First-principles data

Compound, Space group, Case, Functional, Result
silver nickel fluoride (Ag2NiF4), Pbam, evaluated at temperature T = 300 K, r2SCAN+U, median free path ℓ of the phonons that carry heat 2.5 nm; median speed of heat-carrying phonons 1.6 km s⁻¹; τ_median of heat-conducting phonons 1.7 ps
silver bismuth telluride (AgBi5Te8), F-43m, -, r2SCAN+rVV10, phonon free energy at 50 K 12 meV/atom; phonon free energy at 100 K 1 meV/atom; phonon free energy at 200 K -36 meV/atom; phonon free energy at 298 K -86 meV/atom; phonon free energy at 600 K -282 meV/atom; phonon free energy at 1000 K -602 meV/atom
Cu2WTe4, I-42m, holes, HSE06+SOC, max. power factor/τ (T = 300 K) 6.4 ×10¹⁰ W/(m K² s); max. power factor/τ (T = 600 K) 17 ×10¹⁰ W/(m K² s); max. power factor/τ (T = 900 K) 31 ×10¹⁰ W/(m K² s)
BaSi2P2, P42mc, -, r2SCAN, square root of the per-axis mean-square displacement (MSD) of Ba at 0 K 0.042 Å; square root of the per-axis mean-square displacement (MSD) of Si at 0 K 0.049 Å; square root of the per-axis mean-square displacement (MSD) of P at 0 K 0.051 Å